{"formula": "a single Zr adatom on Mo(110)", "xc": "r2SCAN+rVV10", "closest Mo separation at the diffusion saddle point (lowest-barrier hop) [Å]": 2.55, "adatom height at the transition state of the easiest hop, relative to the clean surface's outermost atom [Å]": 2.07, "q_Bader(TS), lowest-barrier hop [e]": 0.83, "absolute value of the Hirshfeld-projected spin moment on the adatom, easiest-hop TS [μ_B]": 0.30}